Calculated properties

At the r2SCAN+rVV10 level, an MFM capacitor at V = 0 (film: Pca21 Hf₀.₅Zr₀.₅O₂ (001), both electrodes: TiN (111) with Ti termination) (8 cation planes thick, ordered alloy, rock-salt TiN strained to fit the film, abrupt single-domain model, polarization counted from cubic fluorite, with Nb in place of the metal of the electrode's first plane at its top interface, polarized toward the top interface, at the interface that the polarization points toward) (remark: not checked against measurements) shows a film–electrode spacing, measured from the outermost cations to the first electrode plane of 2.60 Å, a buckling Δz of the first electrode plane of 0.28 Å, an areal charge density σ of the nearer electrode half from Bader analysis of 1.58 e/nm², a Bader atomic charge averaged over the film's outermost O atoms of -1.32 e and a maximum protrusion of film oxygen beyond the film's outermost cations of 0.92 Å.
At the r2SCAN+rVV10 level, a shorted capacitor of polar (Pca21) ZrO2 (111) between Ru(0001) electrodes (6 cation planes thick, hcp Ru strained to fit the film, abrupt single-domain model, polarization counted from cubic fluorite, with 1 O added for each outermost cation at its top interface, polarized away from the top interface, at the interface that the polarization points toward) (remark: not checked against measurements) shows a film–electrode spacing, measured from the outermost cations to the first electrode plane of 2.84 Å, a buckling Δz of the first electrode plane of 0.17 Å, an areal charge density σ of the nearer electrode half from Bader analysis of -0.45 e/nm², a Bader atomic charge averaged over the film's outermost O atoms of -1.28 e and a maximum protrusion of film oxygen beyond the film's outermost cations of 0.83 Å.
According to r2SCAN+rVV10, a ferroelectric o-phase (Pca21) HfO₂ (111) layer between two grounded Ru (0001) contacts (6 cation planes thick, hcp Ru strained to fit the film, abrupt single-domain model, polarization counted from cubic fluorite, with 1/2 H added for each outermost cation at its top interface, polarized toward the top interface, at the interface that the polarization points toward) (remark: not checked against measurements) has a film–electrode spacing, measured from the outermost cations to the first electrode plane of 2.91 Å, a buckling Δz of the first electrode plane of 0.13 Å, an areal charge density σ of the nearer electrode half from Bader analysis of 0.66 e/nm², a Bader atomic charge averaged over the film's outermost H atoms of -0.40 e, a Bader atomic charge averaged over the film's outermost O atoms of -1.27 e and a maximum protrusion of film hydrogen beyond the film's outermost cations of 1.35 Å.